Calculated properties

We ran r2SCAN+rVV10//rev-vdW-DF2 on the reaction Ru(C6H6)(chd)(g) + 6 Al(C2H5)3(g) → RuAl6(s) + 2 C6H6(g) + 9 C2H4(g) + 9 C2H6(g) + H2(g) (chd: 1,3-cyclohexadiene) (remark: this method missed its lab check, putting depositions too far uphill) and found that its electronic energy change of the reaction, ΔE is -1.78 eV, its Gibbs free energy change at 200 °C for gaseous reactants and products each at 1 bar is -10.60 eV, its Gibbs free energy change at 300 °C for gaseous reactants and products each at 1 bar is -12.30 eV and its Gibbs free energy change at 400 °C for gaseous reactants and products each at 1 bar is -13.95 eV.